DFT results

- In$_5$PAs$_4$ in R3m, No. 160: r²SCAN heat of formation -0.38 eV/atom
- CsNC in Amm2, No. 38: r²SCAN heat of formation -0.42 eV/atom [measured: CsNC (Pm-3m): formation enthalpy = -0.418 eV/atom (298.15 K)]
- KLaHf$_2$O$_6$ (potassium lanthanum hafnium oxide) in P4/mmm, No. 123: PW91 heat of formation -3.37 eV/atom
- intermetallic CoNi$_2$Ru in Cmmm, No. 65: GGA-PBE heat of formation 0.12 eV/atom
- Sr$_2$PbTiO$_6$ (strontium lead titanium oxide) in I4/m, No. 87: rSCAN (remark: doubtful: it includes the strain energy of another functional's geometry) heat of formation -2.70 eV/atom
- Cd2MgWO6 in I4/m: GGA-PBE heat of formation -1.80 eV/atom
- Sr$_2$AlFeO$_6$ (strontium aluminum iron oxide) in P4/mmm, No. 123: r²SCAN (remark: doubtful: it includes the strain energy of another functional's geometry) heat of formation -2.60 eV/atom
- NaNbO3 in R3c: DFT-LDA heat of formation -3.00 eV/atom [measured: NaNbO3 (Pbcm): formation enthalpy = -1315.9 kJ/mol (298 K)]
- Pb$_2$ZrTiO$_6$ (lead zirconium titanium oxide) in R3m, No. 160: DFT-LDA (remark: doubtful: it includes the strain energy of another functional's geometry) heat of formation -2.72 eV/atom
- Ge$_2$ZrNbO$_6$ in Pmm2, No. 25: revPBE (remark: doubtful: it includes the strain energy of another functional's geometry) heat of formation -1.89 eV/atom
- intermetallic AlMn in Pm$\bar{3}$m, No. 221: GGA-PBEsol (remark: not the ground state) heat of formation -0.09 eV/atom [measured: AlMn (phase not stated): formation enthalpy = -43.4 kJ/mol]
- MoTiBa2O6 in P4/mmm: GGA-PBEsol heat of formation -2.88 eV/atom